First-principles data

C interstitial near SiO$_{2}$ on polar-face 4H-SiC, 6.8 Å into the 4H-SiC from interface 1, the Si face, (0001), of 4H-SiC against SiO2, bonded to 1 C + 2 Si at charge +2, bonded to 1 C + 3 Si at charge -2 / DFT-HSE06 (remark: one site in one model; this method missed its lab check) / C$\bar{1}$3 A$_{iso}$ for the atom with the most unpaired spin in the -1 charge state 54.9 MHz